{"compound": "MnS2 (manganese disulphide)", "space_group": "Fd-3m, No. 227", "system": "-0.75% strain applied along the [111] axis", "observed": "unstrained MnS2 (hauerite, Pa-3): density 3.46 g/cm³ (specific gravity)", "method": "PBEsol", "a [Å]": 9.346, "volumetric mass density [g/cm³]": 3.875, "average nearest-neighbor distance [Å]": 2.302, "shortest Mn nearest-neighbour distance [Å]": 2.301, "longest Mn bond length in the first coordination shell [Å]": 2.305, "⟨ε_⊥⟩ [%]": 0.143}
{"compound": "hexagonal Co2Ge", "space_group": "P63/mmc", "observed": "a = 3.93, c = 5 Å (NiAs type, composition may deviate from nominal), density 8.91 g/cm³ (hexagonal, theoretical)", "method": "PBE", "a [Å]": 4.000, "lattice parameter c [Å]": 5.006, "volumetric mass density [g/cm³]": 9.121, "average nearest-neighbor distance [Å]": 2.374}